HSE06 run on calcium bismuth iron oxide (CaBiFe₂O₆) [R3, rhombohedral] finished: calculated band gap = 0.33 eV
r²SCAN+U run on NiCa₂SbO₆ [P1̄, triclinic] finished: other spins edge below the valence band top = 0.38 eV, other spins edge above the conduction band bottom = 1.42 eV